compound & system & theory & remark & thermochemical threshold Eth(0 K) [eV] \\
\hline
gas-phase ion-pair formation e⁻ + Ir(dmae)2 → Ir(dmae)⁻ + dmae⁺ (rearranged) + e⁻ & dmae: 2-dimethylaminoethoxo & B2GP-PLYP-D3(BJ)//ωB97X-D3(BJ) & not checked against measurements; a ground state's spin is unsure & 10.17 \\
reaction In(OH)3(g) + e⁻ → In(OH)2(g) + OH⁺(g) + 2e⁻ & - & B2GP-PLYP-D3(BJ)//ωB97X-D3(BJ) & not checked against measurements & 16.42 \\
gas-phase EI fragmentation pathway CH2FCHF2 + e⁻ → CH2FCF2 + H⁺ + 2e⁻ & parent molecule: 1,1,2-trifluoroethane & PBE0-D3(BJ)//ωB97X-D3(BJ) & - & 17.72 \\
the gas-phase dissociative electron attachment e⁻ + Mo(EtCp)2 → Mo(EtCp)⁻ + EtCp & - & r2SCAN-D4//ωB97X-D3(BJ) & not checked against measurements & 4.12 \\
gas-phase dissociative electron attachment e⁻ + BH2(OSiMe3) → BH(OSiMe3)⁻ (rearranged) + H & - & ωB97M-V//ωB97X-D3(BJ) & not checked against measurements & 3.06 \\
gas-phase ion-pair formation e⁻ + MeOCH2CH2OMe → CH3OCH2CH2OCH2⁺ (rearranged) + H⁻ + e⁻ & parent molecule: 1,2-dimethoxyethane & PBE0-D3(BJ)//ωB97X-D3(BJ) & not checked against measurements & 9.55 \\
gas-phase dissociative electron attachment e⁻ + Ti(OtBu)2 → Ti(OtBu)⁻ + OtBu & - & B2GP-PLYP-D3(BJ)//ωB97X-D3(BJ) & not checked against measurements & 4.55 \\
gas-phase EI fragmentation pathway TiCl(NH2)2 + e⁻ → Ti(NH2)2 + Cl⁺ + 2e⁻ & - & PBE0-D3(BJ)//ωB97X-D3(BJ) & not checked against measurements & 17.97 \\
gas-phase ion-pair formation e⁻ + OEt → C2H5⁺ + O⁻ + e⁻ & parent molecule: ethoxyl radical & PBE0-D3(BJ)//ωB97X-D3(BJ) & not checked against measurements; a structure keeps a stray imaginary mode & 10.79 \\
the gas-phase dissociative ionization e⁻ + Rh(OMe)2 → Rh(OMe) + OCH3⁺ (rearranged) + 2 e⁻ & - & PBE0-D3(BJ)//ωB97X-D3(BJ) & not checked against measurements & 10.35 \\
the gas-phase dissociative electron attachment e⁻ + SbMe2(NHMe) → SbMe2⁻ + NHMe & - & CCSD(T)//ωB97X-D3(BJ) & not checked against measurements & 1.64 \\
dissociative electron ionisation of isolated Cu(N2) (products: Cu⁺, N2, 2 e⁻) & - & r2SCAN-D4//ωB97X-D3(BJ) & not checked against measurements & 8.29 \\
the gas-phase ion-pair formation e⁻ + GaMe2(CF3) → GaMe2⁺ + CF3⁻ + e⁻ & - & CCSD(T)//ωB97X-D3(BJ) & not checked against measurements & 7.55 \\
gas-phase dissociative electron attachment e⁻ + SiH3(OSiMe3) → SiH2(OSiMe3) + H⁻ & - & r2SCAN-D4//ωB97X-D3(BJ) & not checked against measurements & 3.06 \\
gas-phase negative ion formation via e⁻ + WO2H → W(O)H⁻ + O & - & ωB97M-V//ωB97X-D3(BJ) & not checked against measurements & 5.74 \\
the gas-phase ion-pair formation e⁻ + CH2FCN → CH2FC⁻ (as loosely held pieces) + N⁺ + e⁻ & parent molecule: fluoroacetonitrile & B2GP-PLYP-D3(BJ)//ωB97X-D3(BJ) & not checked against measurements & 18.79 \\